r2SCAN+D3(BJ) predicts that AgAuBr2Cl2 [P-1] has a ΔEf of -0.5 eV atom⁻¹.

DFT-HSE06 gives Y4Fe4BC3 [I4mm] a ΔEf of 0.1 eV atom⁻¹.

LAK predicts that ZnAlPS [R3m] (remark: doubtful: it includes the strain energy of another functional's geometry) has a ΔEf of -0.9 eV atom⁻¹.

DFT-r2SCAN gives Ga3AlNAs3 [Pmm2] a ΔEf of -0.4 eV atom⁻¹.

DFT-PBEsol gives In3Ga3Al2Sb8 [R3m] a ΔEf of -0.1 eV atom⁻¹.

DFT-HSE06 gives SrPdP [P-6m2] (remark: doubtful: it includes the strain energy of another functional's geometry) a ΔEf of -1.1 eV atom⁻¹.

DFT-PBEsol predicts that GaAlB2Sb4 [Cm] has a ΔEf of 0.2 eV atom⁻¹.

vdW-DF-cx predicts that SnBi2S2Te2 [R3m] (remark: doubtful: it includes the strain energy of another functional's geometry) has a ΔEf of -0.4 eV atom⁻¹.

AM05 predicts that Ag2CdSnS2Se2 [C2] has a ΔEf of -0.3 eV atom⁻¹.

DFT-HSE06 gives WRuIr2 [Amm2] a ΔEf of -0.4 eV atom⁻¹.

PET-OMat-S (machine-learned potential) gives Zr2Pt2GaP [I-42d] a ΔEf of -1.0 eV atom⁻¹.

r2SCAN+rVV10 predicts that Cs2RbInI4 [P2/m] has a ΔEf of -1.6 eV atom⁻¹.